DFT results

When La₂Ni₄ZnGe₃ (#115) is calculated with r²SCAN, the formation energy per atom is -0.6 eV atom⁻¹.

When MgGa₂SiN₄ (#121) is calculated with an optimally tuned hybrid (PBE-based), the tuned short-range exact-exchange admixture is 24.6 % and the Wannier function spread (tuning orbital) is 1.37 Å².

When Hf2MnSi2 (C2/m) is calculated with r²SCAN, the formation energy per atom is -0.7 eV atom⁻¹.

We ran r²SCAN on Sr₃Bi₄ (#63) and found that its V/N is 36 Å³/atom.

When Ga4SnSb2Se (I-4) is calculated with r²SCAN+rVV10, the calculated density is 5.43 g/cc, the energy above the convex hull of competing phases is 58 meV atom⁻¹ and the cohesive energy is 3.20 eV atom⁻¹.

Experiment gives Si3N4 (P31c) a density of 3.18 g/cm³ (α hexagonal, theoretical density). When alpha-silicon nitride is calculated with SCAN, the calculated density is 3.20 g/cc.

When Zr3Pd12Cd (P4/mmm) is calculated with r²SCAN, the calculated density is 10.80 g/cc, the energy above the convex hull of competing phases is -5 meV atom⁻¹, the cohesive energy is 4.95 eV atom⁻¹ and the DOS at the Fermi level is 0.22 per eV per atom.

When the (210) facet of Ni₂Si (dinickel silicide) (#62) is calculated with the study of adsorption in HSE06+D4 (starting from r²SCAN's structures), the adsorption energy ΔE_C calculated with HSE06+D4 is 2.89 eV, the HSE06-D4 adsorption energy of CH₃ is 0.36 eV and the carbon adsorption energy minus CH₃ adsorption energy from HSE06 with the D4 dispersion correction is 2.53 eV.

We ran r²SCAN on Li₃LaBi₂ (#164) and found that its formation energy per atom is -0.9 eV atom⁻¹.

When CuNi₇S₁₆ (#2) is calculated with HSE06, the calculated density is 4.31 g/cc and the energy above the convex hull of competing phases is 16 meV atom⁻¹.

When the (101̄0) facet of Fe₆Al₂B (#189) is calculated with r²SCAN, the E_surf is 2.0 J/m^2.

We ran r²SCAN+U on TiV3O9 (P21/c) (remark: the magnetic order is undecided) and found that its total magnetic moment per atom is 0.1 μB per atom.